First-principles data

According to transition-state theory on r²SCAN+rVV10, the reaction [C4H7O]* + Hf(NMe2)4 → NMe2* + [C4H7O]Hf(NMe2)3* (Hf(NMe2)4 = tetrakis(dimethylamido)hafnium) at a full inhibitor layer of butanal (bound by butanal → C4H7O* + ½ H2; 3.8 per nm²) on clean Ru(0001) surface (cell footprint 1.57 nm², gas pressure set to 10 Pa) (remark: not checked against measurements; from a constrained structure, not a true saddle; with estimated vibrations) has a log10(ν / s⁻¹) of the reaction out of the adsorbed state at 250 °C of 8.6 and a log10[k(250 °C)/s⁻¹] for the adsorbed precursor state reacting of -1.5.